NaLiTe (P-62m), I substituting for Te (next to 6 Li and 3 Na), 1 in 9
functional: GGA-PBEsol
remark: doubtful
total spin moment per cell: 0.164 Bohr magnetons
largest on-site spin moment: 0.003 Bohr magnetons

NiRbC2N2Cl (I4/mmm), neutral C_Cl center, 28-atom simulation cell
functional: GGA-PBEsol
remark: doubtful: the moment doesn't fit the electron count, so bands are partly filled on this k-mesh
total spin moment per cell: 2.875 Bohr magnetons
largest on-site spin moment: 1.445 Bohr magnetons

Ga4In2Te5Se, Sb_Te center (site 3 of 5) in a sheet, 1 in every 15 substituted
functional: r²SCAN
remark: doubtful
total spin moment per cell: 0.500 Bohr magnetons
largest on-site spin moment: 0.138 Bohr magnetons

NiCaN (P42/mmc), Mg_Ni center, 1 in every 8 substituted
functional: r²SCAN+rVV10
remark: doubtful
total spin moment per cell: 2.82 Bohr magnetons

Al6BP7 (R3m), neutral V_P center (site 4 of 7), 56-atom simulation cell
functional: r²SCAN+rVV10
remark: doubtful
total spin moment per cell: 1 Bohr magnetons

Sn2TiO6 (P42/mnm), N_O center (site 2 of 2), 1 in every 24 substituted
functional: SOGGA11
total spin moment per cell: 0.999 Bohr magnetons
largest on-site spin moment: 0.589 Bohr magnetons

delafossite GaCuO2 (R-3m), P_Cu center, x_P = 14.3%
functional: N12
remark: doubtful: the moment doesn't fit the electron count, so bands are partly filled on this k-mesh
total spin moment per cell: 1.37 Bohr magnetons
largest on-site spin moment: 0.262 Bohr magnetons

ordered inverse spinel TiZn2O4, Ag_Zn center (6-fold site), 1 in every 8 substituted
functional: DFT-LDA
remark: doubtful
total spin moment per cell: 0.246 Bohr magnetons
largest on-site spin moment: 0.100 Bohr magnetons

chalcopyrite InCuTe2, Mn_Cu center, 1 in every 10 substituted
functional: r²SCAN+rVV10
remark: doubtful: the moment doesn't fit the electron count, so bands are partly filled on this k-mesh
total spin moment per cell: 4.813 Bohr magnetons
largest on-site spin moment: 4.437 Bohr magnetons

thortveitite (Sc2Si2O7), K_Sc center, 1 in every 6 substituted
functional: N12
total spin moment per cell: 2 Bohr magnetons
largest on-site spin moment: 0.254 Bohr magnetons

ZnCuP2O7 (C2), As_O center (site 1 of 4), 1 in every 28 substituted
functional: r²SCAN
total spin moment per cell: 3 Bohr magnetons
largest on-site spin moment: 0.731 Bohr magnetons

ordered Sn0.5Si2.5N4 (Pm), In_Si center (site 5 of 5), 1 in every 10 substituted
functional: mBJ
total spin moment per cell: 1 Bohr magnetons
largest on-site spin moment: 0.564 Bohr magnetons

ordered Hf0.5Ti0.5GeO4 (P2), neutral V_Ge center (site 2 of 2), 24-atom simulation cell
functional: r²SCAN
total spin moment per cell: 4 Bohr magnetons
largest on-site spin moment: 0.785 Bohr magnetons

Ac2SH4 (R-3m), neutral V_Ac center, 49-atom simulation cell
functional: DFT-LDA
remark: doubtful: the moment doesn't fit the electron count, so bands are partly filled on this k-mesh
total spin moment per cell: 0.549 Bohr magnetons
largest on-site spin moment: 0.017 Bohr magnetons

LaNbO4 (I41/a), Ga substituting for Nb, 1 in 8
functional: DD-r²SCANH
total spin moment per cell: 2 Bohr magnetons
largest on-site spin moment: 0.432 Bohr magnetons

ordered VW0.5Mo0.5Te4 (P3m1), neutral Vac_V center (site 1 of 2), 48-atom simulation cell
functional: r²SCAN
remark: doubtful: the moment doesn't fit the electron count, so bands are partly filled on this k-mesh
total spin moment per cell: 5.293 Bohr magnetons
largest on-site spin moment: 1.253 Bohr magnetons

HfScLuO5 (Cmc21), N_O center (site 2 of 5), 1 in every 20 substituted
functional: r²SCAN
total spin moment per cell: 1 Bohr magnetons
largest on-site spin moment: 0.642 Bohr magnetons

Ta2Ba3O8 (R-3m), Zr_Ta center, 1 in every 4 substituted
functional: GGA-PBEsol
total spin moment per cell: 1 Bohr magnetons
largest on-site spin moment: 0.209 Bohr magnetons

RuSe2 (Pa-3), neutral Ru_Se center, 24-atom simulation cell
functional: r²SCAN
total spin moment per cell: 2 Bohr magnetons
largest on-site spin moment: 1.252 Bohr magnetons

ordered Sc0.2Al0.8N (I-4m2), neutral V_Al center (site 1 of 2), 50-atom simulation cell
functional: optPBE-vdW
total spin moment per cell: 3 Bohr magnetons
largest on-site spin moment: 0.490 Bohr magnetons

rock-salt SnSe (Fm-3m), Mo substituting for Sn, 1 in 16
functional: DFT-LDA
remark: doubtful: the moment doesn't fit the electron count, so bands are partly filled on this k-mesh
total spin moment per cell: 2.453 Bohr magnetons
largest on-site spin moment: 1.789 Bohr magnetons

SiO2 (P1), Au_Si center (site 2 of 4), 1 in every 8 substituted
functional: GGA-PBEsol
total spin moment per cell: 1.001 Bohr magnetons
largest on-site spin moment: 0.432 Bohr magnetons
median ħω of optical transitions: 9.365 eV

Pt3MgO6 (Cmmm), Sc_Mg center, 1 in every 4 substituted
functional: mBEEF
remark: doubtful: the moment doesn't fit the electron count, so bands are partly filled on this k-mesh
total spin moment per cell: 0.850 Bohr magnetons
largest on-site spin moment: 0.058 Bohr magnetons

GaCsS3 (P21/c), Ge_Ga center, 1 in every 8 substituted
functional: GGA-PBEsol
total spin moment per cell: 1 Bohr magnetons
largest on-site spin moment: 0.169 Bohr magnetons